First-principles data

Formula; Space group; Theory; Bulk modulus [GPa]
tetragonal Sc3Pt2; P4/mbm, tetragonal; r2SCAN+rVV10; 123